Calculated properties

[r2SCAN+rVV10 shifted to the HSE06 gap] C13H17NO4 (P-1, triclinic): optical absorption edge at 1 μm⁻¹ (direct transitions only) = 5.40 eV, theoretical absorption onset relative to the band gap = 0.07 eV, optical absorption edge at 10 μm⁻¹ (direct transitions only) = 5.42 eV, optical absorption coefficient for vertical transitions at a wavelength of 589 nm = 0.00 per μm, ideal solar cell efficiency η (thickness L = 0.5 μm, direct absorption) = 0.0 %
[r2SCAN+rVV10 shifted to the HSE06 gap] RbMg2PuCl8 (P-1, triclinic): optical absorption edge at 1 μm⁻¹ (direct transitions only) = 5.72 eV, theoretical absorption onset relative to the band gap = 2.08 eV, optical absorption edge at 10 μm⁻¹ (direct transitions only) = 6.14 eV, optical absorption coefficient for vertical transitions at a wavelength of 589 nm = 0.00 per μm, ideal solar cell efficiency η (thickness L = 0.5 μm, direct absorption) = 0.1 %